MoF6 on an a-HfO2 slab with a surface density of 6.7 F per nm², undissociated, 0.84 molecules/nm² by rev-vdW-DF2//r2SCAN+rVV10 (remark: not checked against measurements; one small patch, and a learned potential made the glass; the surface is metastable, as it has a lower form; a bond of the surface opens) => adsorption energy (negative if bound) -1.06 eV